DFT results

DFT (PBEsol) predicts that the densely packed step exposing a triangular microfacet (step B) on the (111) facet of cubic Co (Fm-3m, no. 225) (unreconstructed, one layer high, from the vicinal (553) surface with terraces 9.2 Å wide, for the Co atom with 11 neighbours within 2.94 Å) has an outward displacement from the bulk site (normal to the vicinal surface) of 0.05 Å, a mean change in its bond lengths from the bulk of -0.3 %, a centre of its occupied d states (relative to the Fermi level) of -2.21 eV and an atomic magnetic moment of 1.60 μB.